We ran r2SCAN on tetragonal W₃Mo (space group P4/mmm, No. 123) and found that its stiffness coefficient c11 is 503 GPa, its stiffness coefficient c12 is 226 GPa, its stiffness coefficient c13 is 196 GPa, its stiffness coefficient c33 is 536 GPa, its stiffness coefficient c44 is 138 GPa and its stiffness coefficient c66 is 171 GPa. When cubic Li₂CdPb (space group F4̄3m, No. 216) is calculated with r2SCAN, the stiffness coefficient c11 is 42.7 GPa, the stiffness coefficient c12 is 33.3 GPa and the stiffness coefficient c44 is 34.8 GPa. When cubic Gd₆Mg₂₃C (space group Fm3̄m, No. 225) is calculated with r2SCAN, the stiffness coefficient c11 is 64.5 GPa, the stiffness coefficient c12 is 31.0 GPa and the stiffness coefficient c44 is 36.4 GPa. When rhombohedral BaCaAu₄In₂ (space group R3̄m, No. 166) is calculated with r2SCAN, the stiffness coefficient c11 is 106 GPa, the stiffness coefficient c12 is 57.6 GPa, the stiffness coefficient c13 is 38.7 GPa, the stiffness coefficient c33 is 43.2 GPa, the stiffness coefficient c44 is 20.5 GPa and the stiffness coefficient c14 is -5.2 GPa. We ran r2SCAN on tetragonal Ni₂CoAl (space group I4/mmm, No. 139) and found that its stiffness coefficient c11 is 241 GPa, its stiffness coefficient c12 is 165 GPa, its stiffness coefficient c13 is 163 GPa, its stiffness coefficient c33 is 259 GPa, its stiffness coefficient c44 is 123 GPa and its stiffness coefficient c66 is 146 GPa. When orthorhombic SrLaPt₂ (space group Amm2, No. 38) is calculated with r2SCAN, the stiffness coefficient c11 is 95.8 GPa, the stiffness coefficient c12 is 63.8 GPa, the stiffness coefficient c13 is 53.7 GPa, the stiffness coefficient c22 is 103 GPa, the stiffness coefficient c23 is 45.2 GPa and the stiffness coefficient c33 is 95.5 GPa. We ran r2SCAN+rVV10 on triclinic C₁₂H₈CdN₂O₃S₂ (space group P1̄, No. 2) and found that its stiffness coefficient c45 is 0.6 GPa, its stiffness coefficient c46 is -0.2 GPa and its stiffness coefficient c56 is -0.2 GPa. When monoclinic Rb₃NaV₂O₇ (space group C2/m, No. 12) is calculated with r2SCAN, the stiffness coefficient c44 is 21.2 GPa, the stiffness coefficient c55 is 15.9 GPa, the stiffness coefficient c66 is 20.2 GPa, the stiffness coefficient c15 is -13.6 GPa, the stiffness coefficient c25 is -2.0 GPa and the stiffness coefficient c35 is -3.6 GPa.